DFT results

Formula  Symmetry  Functional  Remark  Undoped carriers of each sign (300 K) [per cm³]  Undoped carriers of each sign (600 K) [per cm³]  Undoped carriers of each sign (900 K) [per cm³]
PbO2  C2/m, no. 12  r2SCAN+SOC  The undoped crystal's own electrons and holes change the coefficient by 10 μV/K or more up to 10¹⁹ per cm³ at 300 K, up to 10²⁰ at 600 K and up to 10²¹ at 900 K, and the second set's often at heavier doping and lower temperature too. Those values, of which some even have their sign reversed, hang on the gap, and on giving electrons and holes the same relaxation time. r2SCAN usually makes a gap too narrow. HSE06 gives these bands a gap of 0.77 eV  2.7e+18  1.9e+19  4.9e+19